Calculated properties

Within DFT-r2SCAN, the (111) surface of Pd3CdH (Pm-3m) is found to have an electron work function of 4.87 eV.
Mg2PN3 (Cmc21) was studied in DFT-r2SCAN, where its band gap temperature coefficient near 300 K at fixed lattice (r2SCAN phonons) equals -0.520 meV/K.